Computed values

With DFT (r2SCAN), we obtain for cubic Mg4SeO3 [Pm-3m] an electron effective mass of 0.29 electron masses.
Calculations on Ca2PbWO6 [C2/m] with DFT (r2SCAN) yield an electron effective mass of 0.50 electron masses.
Calculations on orthorhombic Cu2NaKBr4 [I222] with DFT (r2SCAN) yield an electron effective mass of 0.63 electron masses.
Calculations on triclinic LuRb3Br4Cl2 [P-1] with DFT-PBEsol yield an electron effective mass of 0.38 electron masses.
Calculations on rhombohedral ordered Hf0.75Zr0.25Cl2 [R3m] with optB88-vdW yield an electron effective mass of 0.66 electron masses.
Calculations on monoclinic Sr2SiGeO6 [P2_1] with MS0 yield an electron effective mass of 0.46 electron masses.
With MGGAC, we obtain for triclinic AlAsS3Se [P1] an electron effective mass of 0.70 electron masses.
With DFT (r2SCAN), we obtain for cubic SnNa2H6 [Fm-3m] an electron effective mass of 0.33 electron masses.
With DFT (r2SCAN), we obtain for rhombohedral ZnPb3S2Te2 [R3m] an electron effective mass of 0.63 electron masses.
With DFT (r2SCAN), we obtain for orthorhombic Al3GaInAs5 [Imm2] an electron effective mass of 0.12 electron masses.
Calculations on rhombohedral CdSiF6 [R-3] with AM05 yield an electron effective mass of 0.57 electron masses.
With DFT-PBEsol, we obtain for monoclinic Mg4Cd2SOTe4 [C2] an electron effective mass of 0.15 electron masses.
With BEEF-vdW, we obtain for trigonal BaLi2O2 [P-3m1] an electron effective mass of 0.79 electron masses.
With LDA+SOC, we obtain for rock-salt NaBr [Fm-3m] (-2% uniaxial strain along [110]) an electron effective mass of 0.30 electron masses.
Calculations on trigonal ScAgS2 [P3m1] with r2SCAN-L yield an electron effective mass of 0.99 electron masses.
With mBJ, we obtain for tetragonal SnAl2ZnN4 [I-4] an electron effective mass of 0.28 electron masses.
With optB88-vdW, we obtain for Sr4PoS3 [Pm-3m] an electron effective mass of 0.38 electron masses.
Calculations on beta-Co2As2O7 [C2/m] with TM (remark: doubtful) yield an electron effective mass of 6.83 electron masses.
With DFT (r2SCAN), we obtain for InGaAlAs3 [P63mc] an electron effective mass of 0.06 electron masses.
Calculations on tetragonal InZn2AgS4 [I-42m] with DFT (r2SCAN) yield an electron effective mass of 0.17 electron masses.
With mBJ, we obtain for rhombohedral SnIn2SrO6 [R3] an electron effective mass of 0.34 electron masses.
Calculations on Mg4SnGeO8 [F-43m] with DFT (r2SCAN) yield an electron effective mass of 0.33 electron masses.
Calculations on tetragonal HgMgSi2P4 [I-4] with MVS yield an electron effective mass of 0.43 electron masses.
Calculations on monoclinic Ga2In2AsSbP2 [Pm] with DFT (r2SCAN) yield an electron effective mass of 0.06 electron masses.
Calculations on triclinic Cd3ZnBe2Te6 [P1] with hybrid DFT (HSE06) yield an electron effective mass of 0.14 electron masses.
With DFT-PBEsol, we obtain for SrCaNI [P-6m2] an electron effective mass of 0.63 electron masses.
With DFT (r2SCAN), we obtain for trigonal HgCd5S5Se [P3m1] an electron effective mass of 0.11 electron masses.
With DFT (LDA), we obtain for monoclinic ordered Hf0.25Zr0.75S2 [Pm] (remark: doubtful) an electron effective mass of 0.52 electron masses.
With DFT (r2SCAN), we obtain for monoclinic TaLi2NaO4 [C2/m] (remark: doubtful) an electron effective mass of 1.09 electron masses.
Calculations on orthorhombic Zn2Cd2BeTe5 [Imm2] with DFT-PBEsol yield an electron effective mass of 0.10 electron masses.
With r2SCAN+rVV10, we obtain for rhombohedral SrRaBr4 [R-3m] an electron effective mass of 0.32 electron masses.
With r2SCAN-L, we obtain for rhombohedral Zn3Ca2STe4 [R3m] an electron effective mass of 0.16 electron masses.